Simulation summary

crystal	space group	functional	remark	hole mass (harmonic mean over directions) [m_e]
NaPbIrH$_{6}$	F-43m	r²SCAN+rVV10	doubtful	2.154
Na2RbRhCl6	R3	mBEEF	doubtful	4.644
Fr$_{2}$NbOF$_{5}$	I4mm	MS1	doubtful	3.449
Pb$_{2}$AlTaO$_{6}$	Fm-3m	mBJ	-	0.537
CuNiGe3O8	Cm	r2SCAN meta-GGA	doubtful	6.087
ScInAlN$_{3}$	P3m1	OFR2	-	0.690
Pb$_{3}$ZnSn$_{2}$S$_{6}$	C2/m	r2SCAN meta-GGA	-	0.157
In$_{2}$Ga$_{3}$AlP$_{6}$	P-4m2	WC	-	0.208